DFT (PBEsol) run on Sc₂In₃AlN₆ in P2/m finished: formation energy referenced to the P2/m phases of Sc₅AlN₆ and In₅AlN₆ = 50.57 meV atom⁻¹